Na2SrTh2N4 (R-3m) by r2SCAN+rVV10 -> atomic volume 16.8 Å^3/atom
CrVTeO6 (P4_2nm) by r2SCAN+U -> atomic volume 10.6 Å^3/atom
Ca3HfSnO7 (Cc) by r2SCAN -> atomic volume 13.2 Å^3/atom
Ba2CaCrO6 (P21/m) by r2SCAN+U -> atomic volume 16.9 Å^3/atom
BaSrTiO4 (P4/nmm) by HSE06 -> atomic volume 14.3 Å^3/atom
HgCd5Te6 (P31m) by r2SCAN+rVV10 -> atomic volume 34.6 Å^3/atom
Bi2Mn(TeO6)(SeO4)2 (P-31c) by r2SCAN+rVV10 -> atomic volume 13.9 Å^3/atom
LiGdCu8Mg2Si4Te4Se12 (Pm) by r2SCAN -> atomic volume 23.2 Å^3/atom